First-principles data

intermetallic In$_{3}$Pb (No. 65) was studied in WC, where its average volume per atom equals 27.3 Å3/atom. Ti$_{3}$Mo$_{3}$Al$_{2}$C$_{4}$ (titanium molybdenum aluminum carbide) (No. 156) (at 7.5 GPa) was studied in r2SCAN, where its average volume per atom equals 12.0 Å3/atom. TaMoC$_{2}$ (tantalum molybdenum carbide) (No. 12) was studied in PBE, where its average volume per atom equals 10.9 Å3/atom. Ba$_{2}$TiTaO$_{6}$ (barium titanium tantalum oxide) (No. 123) ((001) biaxial strain, ε = +2%) was studied in MACE-MPA-0 (machine-learned potential), where its average volume per atom equals 14.1 Å3/atom.